First-principles data

Al2CuRu in Fm-3m, #225 by GGA-PBEsol => incompressibility 175 GPa
AlInMn in P4_2/mmc, #131 by r²SCAN (remark: not the ground state; doubtful) => incompressibility 65 GPa
ZnCd5Te2S2Se2 in Cm, #8 by Stillinger-Weber (force field) => incompressibility 55 GPa
CdMg3O4 in P-6m2, #187 by SevenNet-l3i5 (machine-learned potential) => incompressibility 121 GPa
HfSn2SiO8 in Cmm2, #35 by PET-OMAD-S (machine-learned potential) => incompressibility 214 GPa
Zn3HgO4 in P-4m2, #115 by vdW-DF2 => incompressibility 103 GPa
AgC2SeSO6F6 in P1, #1 by rVV10 => incompressibility 14 GPa
Al4SeS3Cl4 in P3m1 by rVV10 => incompressibility 28 GPa
full-Heusler GaFe2Nb in Fm-3m, #225 by GGA-PBEsol => incompressibility 237 GPa
Si5C3SnGe in Cm, #8 by r²SCAN => incompressibility 116 GPa
SnCo2MnSc2 in P-3m1, #164 by MACE-MPA-0 (machine-learned potential) => incompressibility 92 GPa
Sr2Sb5As in Cm, #8 by SevenNet-l3i5 (machine-learned potential) => incompressibility 31 GPa
Pt2Zr2Se7Te in P3m1, #156 by rVV10 => incompressibility 42 GPa
TeAsBr in P6_3mc, #186 by LDA => incompressibility 33 GPa
Cu2PtIr in P4mm, #99 by GGA-PBEsol => incompressibility 235 GPa
Zn4Hg3CdS8 in P3m1, #156 by GGA-PBEsol => incompressibility 67 GPa
Zn3HgSe3Te in P3m1, #156 by PET-OMat-S (machine-learned potential) => incompressibility 47 GPa
Ir3CoNb4 in I4/mmm, #139 by HSE12s => incompressibility 265 GPa
fcc iridium by r²SCAN => incompressibility 379 GPa [experimental value: bulk modulus = 355 GPa (fcc, 300 K)]
PdNiIn2 in Fm-3m by BEEF-vdW => incompressibility 103 GPa
InTi4GeC2 in P-6m2, #187 by PET-MAD-S 1.6 (machine-learned potential) => incompressibility 129 GPa
Mg2CaAsP in P-3m1, #164, superlattice, 2/2 stacking by GGA-PBEsol => incompressibility 57 GPa
Hf2C in Fd-3m by r²SCAN => incompressibility 156 GPa
TaCuAg2Te4 in P-42m, #111 by vdW-DF2 => incompressibility 17 GPa